Simulation summary

F-doped amorphous In-Ga-O (one F_O, In:Ga = 1:2), 3-fold O site, pre-defect bonds to Ga of 1.86/1.87/2.06 Å; DD-PBE0 (remark: a learned potential made the glass; not checked against measurements; one site in one model; includes a lasting rearrangement of the glass); transition level ε(1-/1+) measured down from the CBM: -0.54 eV
α-cristobalite SiO2(101) with 4.9 single Si-OH groups per nm², etch step (*NH)(*O)2SiF + H(g) → (*O)2SiHF + *NH• (H• breaking the Si-N back bond, from the Si side; NH in place of one of the site's O neighbours), 1.63 nm² supercell; RPBE//r2SCAN+rVV10 (remark: not checked against measurements; the product is barely a minimum); reaction energy with the separated reactants as the zero of energy: 1.74 eV
SiH3SiH2SiH2* → SiH3SiH2* + SiH2* on Si-terminated PtSi(011) (lattice parameters b < a < c); r2SCAN+rVV10//rev-vdW-DF2 (remark: the same calculation in rev-vdW-DF2 missed its lab check); transition-state energy relative to the adsorbed reactant: 0.67 eV
NiAl [Pm-3m], O-O pair (O off-centre on a vacant Ni site), CsCl type structure, 108-site supercell, 2.36 Å apart, on lattice sites 2.86 Å apart, sharing 2 host neighbours, one O beside 4 Al, one O beside 4 Al and 1 Ni; r2SCAN meta-GGA; distance of oxygen from its nominal lattice position (lowest of 2 distinct values): 1.14 Å; O displacement from the ideal lattice site (larger of 2 distinct values): 1.31 Å